Within r2SCAN+rVV10, a shorted capacitor of wurtzite Al0.86B0.14N (0001) between Mo-ended MoN(0001) electrodes (8 cation planes thick, ordered alloy with zigzag chains of the rarer cation, NiAs-type MoN strained to fit the film, single domain) (remark: not checked against measurements) is found to have a minor principal strain imposed on the electrode to fit the film (positive in tension) of -6.4 % and a higher principal epitaxial strain of the electrode on the film (tensile positive) of -6.1 %.